DFT results

product-side complex on the gas-phase ligand-exchange pathway from TiHF3 + SiH4 to TiH2F2 + SiH3F, singlet spin state | PBE0-D3(BJ)//ωB97X-D3(BJ) (remark: not checked against measurements) | relative enthalpy at 298 K (vs. separated reactants) 65.5 kJ/mol
precursor complex in the gas-phase ligand metathesis of HfHF3 with AlH3 giving HfH2F2 and AlH2F, singlet spin state | ωB97M-V//ωB97X-D3(BJ) (remark: not checked against measurements) | relative enthalpy at 298 K (vs. separated reactants) -131.2 kJ/mol
entrance-channel complex of the gas-phase RhH(CO)4 + NH2 → Rh(CO)4 + NH3 abstraction, S = 1/2 | ωB97M-V//ωB97X-D3(BJ) (remark: not checked against measurements) | relative enthalpy at 298 K (vs. separated reactants) -7.0 kJ/mol
gas-phase adduct of RuCl2(CO)2 with CH3OH preceding oxidative addition to form RuH(CH3O)Cl2(CO)2, singlet spin state | PW6B95-D3(BJ)//ωB97X-D3(BJ) (remark: not checked against measurements) | relative enthalpy at 298 K (vs. separated reactants) -116.4 kJ/mol
gas-phase adduct of Nb(OH)2Cl3 with H2O preceding protonolysis to Nb(OH)3Cl2 and HCl, singlet spin state | r2SCAN-D4//ωB97X-D3(BJ) (remark: not checked against measurements) | relative enthalpy at 298 K (vs. separated reactants) -61.0 kJ/mol
reactant complex of the gas-phase ligand exchange Sb(N(CH3)2)3 + Al(CH3)3 → Sb(N(CH3)2)2(CH3) + Al(N(CH3)2)(CH3)2, singlet spin state | PW6B95-D3(BJ)//ωB97X-D3(BJ) (remark: not checked against measurements) | relative enthalpy at 298 K (vs. separated reactants) -108.1 kJ/mol
reactant-side complex on the gas-phase abstraction pathway from AlH(CH3)2 + F to AlH(CH2)(CH3) + HF, S = 1/2 | r2SCAN-D4//ωB97X-D3(BJ) (remark: not checked against measurements) | relative enthalpy at 298 K (vs. separated reactants) -369.7 kJ/mol
the reactant complex of the gas-phase ligand exchange Ta(CH3)2Br3 + Al(CH3)3 → Ta(CH3)3Br2 + Al(CH3)2Br, singlet | r2SCAN-D4//ωB97X-D3(BJ) (remark: not checked against measurements) | relative enthalpy at 298 K (vs. separated reactants) -28.5 kJ/mol
product-side complex on the gas-phase ligand-exchange pathway from SnHCl3 + AlH3 to SnH2Cl2 + AlH2Cl, singlet spin state | PBE0-D3(BJ)//ωB97X-D3(BJ) (remark: not checked against measurements) | relative enthalpy at 298 K (vs. separated reactants) -147.8 kJ/mol
the reactant complex of the gas-phase oxidative addition Ru(CO)4 + PH3 → RuH(PH2)(CO)4, singlet | ωB97M-V//ωB97X-D3(BJ) (remark: not checked against measurements) | relative enthalpy at 298 K (vs. separated reactants) -124.2 kJ/mol
reactant complex of the gas-phase ligand exchange Cu(dmap)2 + SiH3N(CH3)2 → Cu(N(CH3)2)(dmap) + SiH3OCH(CH2N(CH3)2)(CH3), doublet; dmap: 1-dimethylamino-2-propoxide | ωB97M-V//ωB97X-D3(BJ) (remark: not checked against measurements) | relative enthalpy at 298 K (vs. separated reactants) -32.4 kJ/mol
precursor complex in the gas-phase ligand metathesis of TaH3Cl2 with AlH3 giving TaH4Cl and AlH2Cl, singlet spin state | r2SCAN-D4//ωB97X-D3(BJ) (remark: not checked against measurements) | relative enthalpy at 298 K (vs. separated reactants) -158.8 kJ/mol